Formula	Symmetry	System	Method	Remark	Energy of substitution [eV]
titanium cobalt germanide (Ti4Co7Ge6)	Im-3m	Mn on the Ti site, 1 out of 8	r2SCAN meta-GGA	doubtful: it includes the strain energy of another functional's geometry	1.59
Ag3Zn4Al2	C2/m	Pt substituting for Ag (next to 2 Ag, 4 Al and 6 Zn), 1 in 12	PET-MAD-S 1.6 (machine-learned potential)	-	-1.79
NiAs-type titanium monoselenide	-	W on the Ti site, 1 out of 18	PET-MAD-S 1.6 (machine-learned potential)	-	3.32
palladium niobium sulfide (PdNb2S6)	C2/m	Ti on the Nb site, 1 out of 6	rVV10	-	-0.12
hexagonal tungsten carbide	P-6m2	Ru on the W site, 1 out of 18	r2SCAN meta-GGA	-	1.24
sodium zinc tin sulfide (Na2ZnSn2S6)	Fdd2	Hg on the Na site, 1 out of 8	optPBE-vdW	doubtful: it includes the strain energy of another functional's geometry	2.96
Y2PdGa	P4/mmm	Ge substituting for Ga, 1 in 8	r2SCAN meta-GGA	-	-0.28
Al7P2As3Sb2	R3m	Si substituting for P (site 2 of 2), 1 in 8	DFT (PBEsol)	-	1.61
hafnium zirconium oxide (Hf3ZrO8)	Pm	P on the O site (site 2 of 8), 1 out of 16	BEEF-vdW	doubtful: it includes the strain energy of another functional's geometry	7.81
rhodium nickel silicide (RhNiSi2)	P4mm	Pt on the Ni site, 1 out of 8	HSE06 hybrid DFT	-	-0.48
WSSe	P-6m2	N substituting for S, 1 in 8	r²SCAN+D3(BJ)	-	1.71
radium sulfide (RaS2)	C2/c	As on the S site, 1 out of 16	r²SCAN+rVV10	doubtful: it includes the strain energy of another functional's geometry	1.90
Ir-Cu-Al compound IrCuAl2	Cmme	Sn on the Al site (12-fold site), 1 out of 24	DFT (PBEsol)	-	2.32
vanadium titanium molybdenum sulfide (V2TiMoS8)	Pmm2	Cd on the vanadium site (site 2 of 2), 1 out of 4	HSE06+D3(BJ)	-	5.50
Ti5Mo5Ge3Si3	Cm	Mn substituting for Ti (next to 2 Ge, 2 Mo, 3 Si and 4 Ti), 1 in 10	DFT (PBEsol)	-	1.58
lead diselenide	I4/mcm	Na on the Pb site, 1 out of 8	DFT-LDA	doubtful: it includes the strain energy of another functional's geometry	-0.94
Ge5Te6	C2/m	Sb substituting for Ge (site 1 of 3), 1 in 15	HSE06 hybrid DFT	-	-0.30
hafnium titanium oxide (HfTi3O8)	Immm	N on the O site (site 2 of 3), 1 out of 32	HSE06 hybrid DFT	-	5.13
Cs-Rb-Cd-Pb compound Cs3RbCd2Pb2	Pm	Tl on the Pb site (site 2 of 2), 1 out of 8	SOGGA	doubtful: it includes the strain energy of another functional's geometry	0.67
TaNb3AsP3	Cm	Sb on the P site (site 5 of 6), 1 out of 12	r²SCAN-L	doubtful: it includes the strain energy of another functional's geometry	2.49
L21 TiCo2Ga	-	Nb on the Ti site, 1 out of 8	vdW-DF2	doubtful: it includes the strain energy of another functional's geometry	0.80
aluminum tungsten oxide (Al2WO6)	P42/mnm	Mo on the W site, 1 out of 4	LAK	doubtful: it includes the strain energy of another functional's geometry	1.06
Ti-Mn-Al compound Ti3Mn8Al	P3m1	Zr on the Ti site (next to 3 Al, 12 Mn and 1 Ti), 1 out of 9	HSE06 hybrid DFT	doubtful: the cells may differ in a second way, such as a distortion that only some of them made, so their differences needn't come from the stated change	-0.08
WMnRu2	Fm-3m	Mo substituting for W, 1 in 8	r2SCAN meta-GGA	doubtful: it includes the strain energy of another functional's geometry	0.25